DFT results

| Compound | Case | Theory | Remark | ⁹¹Zr anisotropic hyperfine coupling constant b (A∥ = a + 2b) [MHz] |
|---|---|---|---|---|
| monoclinic ZrO2 | (Si_{Zr} + C_{O}) complex, charge +1, spin 1/2, on the O site with 4 Zr at a mean 2.21 Å, about C1 symmetry, nucleus: Zr with 7 O at 2.02 to 2.31 Å, 3.21 Å from the atom with the most spin | HSE06 | this charge is never the stable one; the isotropic part lacks core polarization | -1.30 |